HSE06 gives Cr3Ge (Pm-3n, No. 223) ((111) plane strained biaxially by -4.5%, remaining dimensions unchanged) a N(E) within ~0.2 eV of EF of 0.497 states/eV per atom, an energy difference ΔE with respect to the unstrained lattice of 103.7 meV atom⁻¹ and an average in-plane stress (tensile positive) of -35.78 GPa.

HISS predicts that InGaNBi (Pmn2_1, No. 31) has a N(E) within ~0.2 eV of EF of 0.136 states/eV per atom.

r²SCAN+SOC gives Mg2Cu2Al (Immm) a N(E) within ~0.2 eV of EF of 0.292 states/eV per atom.

optB88-vdW predicts that Sc3Se2O2 (C2/m) has a N(E) within ~0.2 eV of EF of 0.301 states/eV per atom.

OFR2 predicts that HfTi2NbN4 (Pmm2) has a N(E) within ~0.2 eV of EF of 0.441 states/eV per atom.

LDA predicts that Sc3Cu2Al (P4/mmm, No. 123) (with the lattice vectors of Ti3Cu2Al) has a N(E) within ~0.2 eV of EF of 0.911 states/eV per atom.

r²SCAN+SOC predicts that L10 NiFe (P4/mmm) (-1.5% uniaxial strain along [100]) has a N(E) within ~0.2 eV of EF of 0.609 states/eV per atom, a maximum local spin moment of 2.901 μ_B and a largest orbital moment magnitude on any atom of 0.046 μ_B. When unstrained Fe0.5Ni0.5 (alloy, Fm-3m) is measured, the ordered moment is 2.54 μB (single crystal, for Fe, 300 K, disordered, neutron scattering).

LDA predicts that ZnY3N (Pm-3m, No. 221) has a N(E) within ~0.2 eV of EF of 0.811 states/eV per atom.

PBEsol gives La2PtAu (R-3m, No. 166) a N(E) within ~0.2 eV of EF of 0.581 states/eV per atom, an average Fermi velocity of 4.983 10⁵ m/s, a G_VRH of 21.20 GPa, a modulus of elasticity (Hill average) of 57.87 GPa, a stiffness matrix element C11 of 99.78 GPa and a stiffness matrix element C12 of 47.85 GPa.

HSE03 predicts that VNiGa (I4mm) has a N(E) within ~0.2 eV of EF of 0.542 states/eV per atom and an average Fermi velocity of 3.433 10⁵ m/s.

HSE06 gives MoNi (P2_1/m, No. 11) a N(E) within ~0.2 eV of EF of 0.649 states/eV per atom.

MS0 gives Pt3Rh (Pm-3m, No. 221) (at 6 gigapascals) a N(E) within ~0.2 eV of EF of 1.595 states/eV per atom and an average Fermi velocity of 3.484 10⁵ m/s.

r²SCAN gives ordered Sn0.5Ge0.25Si0.25 (Pmm2, No. 25) (at 1 gigapascals) a N(E) within ~0.2 eV of EF of 0.032 states/eV per atom.

mBEEF gives RuIr7 (Fm-3m) (remark: doubtful) a N(E) within ~0.2 eV of EF of 0.885 states/eV per atom.

rSCAN gives silver phosphide (Pmmn, No. 59) a N(E) within ~0.2 eV of EF of 0.168 states/eV per atom.

r²SCAN gives Nb4N3 (R-3m, No. 166) a N(E) within ~0.2 eV of EF of 0.438 states/eV per atom.

r²SCAN+rVV10 predicts that NiAu4Li (P4/mmm, No. 123) has a N(E) within ~0.2 eV of EF of 0.476 states/eV per atom.

r²SCAN gives La2AuCuGe2 (P-6m2, No. 187) a N(E) within ~0.2 eV of EF of 0.423 states/eV per atom, a polarization-averaged intraband plasma energy of 1.635 eV, a Drude ħω_p (ab-plane component) of 1.937 eV, a directionally averaged resistivity–mean free path product of 62.87 10⁻¹⁶ Ω m², a bulk resistivity × MFP, basal plane of 46.83 10⁻¹⁶ Ω m² and a ρλ product along [001] of 199.7 10⁻¹⁶ Ω m².

PBEsol predicts that Ba2AuCu2 (R-3m, No. 166) (remark: doubtful) has a N(E) within ~0.2 eV of EF of 0.746 states/eV per atom.

PBEsol+SOC predicts that Sr2IrCoSi2 (P-4m2, No. 115) has a N(E) within ~0.2 eV of EF of 0.553 states/eV per atom.

r²SCAN+rVV10 gives SrMgCd2Zn2 (P-3m1, No. 164) a N(E) within ~0.2 eV of EF of 0.405 states/eV per atom.

r²SCAN predicts that Co2Ni4In2BC (I4/mmm, No. 139) (with the lattice vectors of Ir2Ni4In2BC) has a N(E) within ~0.2 eV of EF of 0.423 states/eV per atom, a spin polarization near the Fermi level of 1.32 % and a maximum local spin moment of 1.508 μ_B.

r²SCAN+SOC predicts that Pd3PtGe4 (Pm) has a N(E) within ~0.2 eV of EF of 0.255 states/eV per atom.

PBEsol predicts that Ru2IrNi2Al5 (P4mm, No. 99) (ε = +3% along [100], all other strain components zero) has a N(E) within ~0.2 eV of EF of 0.439 states/eV per atom, an energy difference ΔE with respect to the unstrained lattice of 10.23 meV atom⁻¹ and a uniaxial tensile stress (negative in compression) of 8.344 GPa.

PBEsol predicts that TaW2Ru (Pm, No. 6) has a N(E) within ~0.2 eV of EF of 0.864 states/eV per atom, an average Fermi velocity of 4.052 10⁵ m/s, a G_VRH of 122.4 GPa, a modulus of elasticity (Hill average) of 321.9 GPa, a polarization-averaged intraband plasma energy of 5.872 eV and a directionally averaged resistivity–mean free path product of 7.616 10⁻¹⁶ Ω m².

mBEEF gives titanium monosulfide (P6_3/mmc, No. 194) a N(E) within ~0.2 eV of EF of 0.587 states/eV per atom and an average Fermi velocity of 2.748 10⁵ m/s.

optB88-vdW predicts that TiIrPt (P6_3/mmc, No. 194) has a N(E) within ~0.2 eV of EF of 0.632 states/eV per atom.

PBEsol+SOC predicts that ε-tetramanganese nitride (at 6 gigapascals) has a N(E) within ~0.2 eV of EF of 1.350 states/eV per atom, a maximum local spin moment of 3.483 μ_B and a largest orbital moment magnitude on any atom of 0.004 μ_B. As measured, Mn4N (Pm-3m) at ambient pressure has an ordered moment of 0.9 μB (for Mn, face-centre Mn site, antiparallel to corner Mn).

HSE06 predicts that LaMgPd2Zn (I-4m2, No. 119) (with the lattice vectors of SrMgPd2Zn) has a N(E) within ~0.2 eV of EF of 0.424 states/eV per atom.

vdW-DF3-opt2 gives PtZrSe3Te (P3m1, No. 156) (with the lattice vectors of HfZrSe3Te) a N(E) within ~0.2 eV of EF of 0.166 states/eV per atom.

HSE12 gives HfZrSe2Te2 (P-3m1, No. 164) ((0001) in-plane biaxial strain of -1%) a N(E) within ~0.2 eV of EF of 0.145 states/eV per atom.

HSE03 predicts that SnGe5Pb2 (Cmm2) has a N(E) within ~0.2 eV of EF of 0.084 states/eV per atom.